r²SCAN run on wurtz-kesterite copper zinc silicon sulfide, (011) slab finished: surface energy = 0.4 J/m²
HSE06 run on Sr4HfTi3O12 (I41/a) finished: formation energy = -3.3 eV per atom
r2SCAN+rVV10 run on Ta3WS8 (Pma2) finished: formation energy = -1.1 eV per atom
r2SCAN+rVV10 run on YSc2In3Se6 (P63/mcm) finished: bulk modulus = 46 GPa
rev-vdW-DF2 run on Tl2SrO2 (P63/mmc) finished: formation energy = -1.6 eV per atom
r²SCAN run on TaNi7P2 (I4/mmm), (001) slab, another termination, nonmagnetic calculation finished: surface energy = 1.7 J/m²
r²SCAN run on MgGa2SiP4 (Pmn21), (100) surface finished: surface energy = 0.8 J/m²
HSE06 run on Tl2Zn5Te6 (P-4m2) finished: calculated band gap = 0.9 eV